Calculated properties

We ran HSE12s on La2Pt3AgGe4 (C222, no. 21) and found that its density of states within about 0.4 eV of the Fermi level is 0.354 states/eV per atom.
We ran optPBE-vdW on the neutral Pd_{i} defect in SrPd2SiAs (I4mm, no. 107) (25-atom simulation cell) and found that its density of states within about 0.4 eV of the Fermi level is 0.460 states/eV per atom.
When ZrTi3C3N (R3m, no. 160) is calculated with TASK, the density of states within about 0.4 eV of the Fermi level is 0.174 states/eV per atom.
We ran v2-sregTM on Ba2SnSb2 (C2/m, no. 12) and found that its density of states within about 0.4 eV of the Fermi level is 0.409 states/eV per atom.
We ran MS0 on the neutral V_{Lu} defect in LuB2C (Pbam, no. 55) (32-atom simulation cell) and found that its density of states within about 0.4 eV of the Fermi level is 0.164 states/eV per atom.
We ran HSE06 on the neutral In_{Sc} defect in Sc3Ru2In3 (P31m, no. 157) (24-atom simulation cell) and found that its density of states within about 0.4 eV of the Fermi level is 0.505 states/eV per atom.
We ran r2SCAN on the Pd_{Pt} defect (next to 6 Pt and 6 Rh) in Rh5Pt7 (C2/m, no. 12) (1 out of 21) and found that its density of states within about 0.4 eV of the Fermi level is 1.536 states/eV per atom.
When WIr2Rh (Amm2) is calculated with rMS-RPBEl, the density of states within about 0.4 eV of the Fermi level is 0.599 states/eV per atom.
We ran rev-vdW-DF2 on O substituting for N (site 1 of 7) in Hf3Ti4N7 (R3m) (14.3% O) and found that its density of states within about 0.4 eV of the Fermi level is 0.419 states/eV per atom.
We ran SCAN on AuCu2Sn (Amm2, no. 38) and found that its density of states within about 0.4 eV of the Fermi level is 0.267 states/eV per atom.
We ran PBEsol on TiWRu3Co3 (P-4m2, no. 115) and found that its density of states within about 0.4 eV of the Fermi level is 1.091 states/eV per atom.
When the neutral Sc_{Ga} defect (10-fold site) in ScPt2Ga7 (I4/mmm, no. 139) (30-atom simulation cell) is calculated with r2SCAN, the density of states within about 0.4 eV of the Fermi level is 0.267 states/eV per atom.
When TaMoS3Te (Imm2) is calculated with HSE06, the density of states within about 0.4 eV of the Fermi level is 0.234 states/eV per atom.
We ran AM05 on the neutral V_{Ca} defect in SrCa2Au (P4/mmm, no. 123) (32-atom simulation cell) and found that its density of states within about 0.4 eV of the Fermi level is 0.835 states/eV per atom.
When the neutral Ta_{Mo} defect in TiMo2TaS8 (P-6m2, no. 187) (36-atom simulation cell) is calculated with r²SCAN+rVV10, the density of states within about 0.4 eV of the Fermi level is 0.367 states/eV per atom.
When the neutral V_{Zr} defect (next to 12 Co and 4 Zr) in Zr3Co8Ni (Cm, no. 8) (36-atom simulation cell) is calculated with r2SCAN, the density of states within about 0.4 eV of the Fermi level is 0.950 states/eV per atom, the spin polarisation near the Fermi level is -50.24 %, the net spin moment of the cell is 31.68 μB and the largest spin moment on one atom is 1.798 μB.
We ran HSE06 on Nb2Ni (C2/m, no. 12) and found that its density of states within about 0.4 eV of the Fermi level is 0.640 states/eV per atom.
When Sr2Ag3ZnAl4 (P-4m2) is calculated with PBEsol, the density of states within about 0.4 eV of the Fermi level is 0.475 states/eV per atom.
We ran HSE06 on a neutral Co-on-Al antisite in Co2AlSi (Fm-3m) (32-atom cell) and found that its density of states within about 0.4 eV of the Fermi level is 0.229 states/eV per atom, its spin polarisation near the Fermi level is 27.93 %, its net spin moment of the cell is 13.14 μB and its largest spin moment on one atom is 1.839 μB.
When the neutral V_{Hf} defect (site 3 of 3) in Hf5TiC6 (P4/mmm, no. 123) (48-atom simulation cell) is calculated with LDA, the density of states within about 0.4 eV of the Fermi level is 0.213 states/eV per atom.
When the neutral V_{Zr} defect in Hf4ZrC2N3 (I4mm, no. 107) (50-atom simulation cell) is calculated with SG4, the density of states within about 0.4 eV of the Fermi level is 0.252 states/eV per atom.
When the neutral Ag_{Cu} defect in Ag8CuIn3 (P3m1, no. 156) (48-atom simulation cell) is calculated with PBEsol (remark: doubtful), the density of states within about 0.4 eV of the Fermi level is 0.281 states/eV per atom.
When NbW2SnS8 (P3m1, no. 156) is calculated with rVV10, the density of states within about 0.4 eV of the Fermi level is 0.258 states/eV per atom.
When Ag substituting for Pt (next to 3 Pt and 3 Te) in mitrofanovite Pt3Te4 (R-3m) (1 in 12) is calculated with HSE06, the density of states within about 0.4 eV of the Fermi level is 0.265 states/eV per atom.